1. Ta<sub>4</sub>GaAl in #124: DFT (r2SCAN) number of 3p electrons per aluminum atom in filled states 2.4, E<sub>F</sub>-referenced center of mass of the occupied Al 3p partial DOS -3.24 eV
2. CrSbO<sub>5</sub> in #15: r2SCAN+U number of 2p electrons per oxygen atom in filled states 4.8, band center ε_2p − E<sub>VBM</sub> of occupied O states -3.71 eV
3. YNi<sub>2</sub>Ga<sub>3</sub> in #63: DFT (r2SCAN) number of 4p electrons per gallium atom in filled states 2.4, E<sub>F</sub>-referenced center of mass of the occupied Ga 4p partial DOS -3.73 eV
4. ScPt<sub>2</sub>Zn in #59: DFT (r2SCAN) number of 3d electrons per scandium atom in filled states 1.9, E<sub>F</sub>-referenced center of mass of the occupied Sc 3d partial DOS -3.01 eV, number of 5d electrons per platinum atom in filled states 9.1, E<sub>F</sub>-referenced center of mass of the occupied Pt 5d partial DOS -3.50 eV, number of 3d electrons per zinc atom in filled states 10, E<sub>F</sub>-referenced center of mass of the occupied Zn 3d partial DOS -7.49 eV
5. BiCu<sub>2</sub>O<sub>4</sub> in #70: r2SCAN+U number of 2p electrons per oxygen atom in filled states 5.0, E<sub>F</sub>-referenced center of mass of the occupied O 2p partial DOS -3.44 eV
6. La2IrPt3Sb4 in P-4m2: DFT (r2SCAN) number of 5d electrons per lanthanum atom in filled states 2.1, E<sub>F</sub>-referenced center of mass of the occupied La 5d partial DOS -2.66 eV, number of 4f electrons per lanthanum atom in filled states 0.2, E<sub>F</sub>-referenced center of mass of the occupied La 4f partial DOS -1.82 eV, number of 5d electrons per iridium atom in filled states 8.2, E<sub>F</sub>-referenced center of mass of the occupied Ir 5d partial DOS -2.45 eV
7. KNbV2O8 in Pnma: DFT (r2SCAN) number of 3p electrons per potassium atom in filled states 6.0, band center ε_3p − E<sub>VBM</sub> of occupied K states -11.00 eV, number of 4d electrons per niobium atom in filled states 2.4, band center ε_4d − E<sub>VBM</sub> of occupied Nb states -3.65 eV, number of 3d electrons per vanadium atom in filled states 2.9, band center ε_3d − E<sub>VBM</sub> of occupied V states -2.85 eV
8. Na<sub>6</sub>NpO<sub>6</sub> in #148: r2SCAN+U number of 6d electrons per neptunium atom in filled states 1.8, band center ε_6d − E<sub>VBM</sub> of occupied Np states -2.66 eV, number of 5f electrons per neptunium atom in filled states 3.6, band center ε_5f − E<sub>VBM</sub> of occupied Np states -0.97 eV, number of 2p electrons per oxygen atom in filled states 4.9, band center ε_2p − E<sub>VBM</sub> of occupied O states -1.43 eV